Q: What does r2SCAN+rVV10 give for single indium atom on free-standing graphene with a divacancy whose 4 rim atoms alternate N, O, N, ... (adatom at its binding site)?
A: The In Bader charge is 0.77 e, the Hirshfeld moment on In is 0.00 μ_B, the total spin moment M_tot is 0 μ_B, the shortest In–N interatomic distance is 2.46 Å and the shortest In–O interatomic distance is 2.56 Å.